First-principles data

A15 CoV3 / r2SCAN / magnetization M 0.00 μB per atom
rhombohedral lanthanum scandium oxide La3ScO6 (R-3) / derived from HSE06, and from the study of self-trapping (r2SCAN, with the carrier's self-interaction removed), with any spin-orbit correction / theoretical band gap (including any spin-orbit correction) minus the self-trapped hole level depth 4.06 eV
rhombohedral zirconium iron nickel antimonide Zr2FeNiSb2 (R3m) / r2SCAN / mean atomic volume 18.9 Å^3/atom
Sc2Zr3Ge4 (P41212) / r2SCAN / bulk modulus B_0 113 GPa
monoclinic zirconium tantalum carbide Zr5TaC6 (C2/m) / r2SCAN+rVV10 / mean atomic volume 12.6 Å^3/atom
hexagonal Ta-Mn-Al compound Ta2MnAl3 (P63/mmc) / r2SCAN+rVV10 / volumetric mass density 9.11 g/cm3 / E_hull (compound itself excluded from the hull) -28 meV/atom / crystal binding energy relative to isolated atoms 5.59 eV atom⁻¹ / density of states at the Fermi energy 0.47 per eV per atom
monoclinic silver cadmium gallium selenide AgCdGaSe3 (Cm) / the study of doping limits (r2SCAN, against HSE06's band edges) / n-type Fermi-level limit below E_C -0.12 eV / VBM-referenced Fermi energy at the hole-doping limit 0.05 eV
rhombohedral copper titanium nitride CuTi6N4 (R-3m) / r2SCAN / ΔE_f -1.42 eV atom⁻¹
rhombohedral Sr-Zn-Al compound Sr2ZnAl (R3m) / r2SCAN / mean atomic volume 36.0 Å^3/atom
Ga2BiAs (P-4m2) / r2SCAN+rVV10 / magnetization M 0.00 μB per atom
Ag3O4 (P21/c) / r2SCAN / ΔE_f -0.10 eV atom⁻¹
LiNbO3-type lithium metatantalate / r2SCAN+rVV10 / ε_STH − ε_VBM 2.22 eV / self-trapping energy of the hole polaron 0.78 eV / energy level above the VBM of a hole self-trapped on O 2.22 eV
orthorhombic lanthanum zinc oxide La2ZnO4 (100) (Cmce) / r2SCAN / surface energy per unit area 0.92 J m⁻²
hexagonal iron gallium germanide Fe3GaGe2 (P6/mmm), face: (1 0 0) / r2SCAN / surface energy γ of the (100) face with its energetically favored termination 1.21 J m⁻²
Pd4Cu (I4/mmm) / r2SCAN / mean atomic volume 14.3 Å^3/atom
orthorhombic manganese iron boride MnFeB3 (Cmcm) / r2SCAN / G-modulus 171 GPa / Young modulus 409 GPa